Computed values

Ti4WGe3 (titanium tungsten germanide) (I4/mcm); r²SCAN; volume 15.7 Å³ per atom
Hg2SSe2Sn4Te3 (Pm); r²SCAN; volume 30.8 Å³ per atom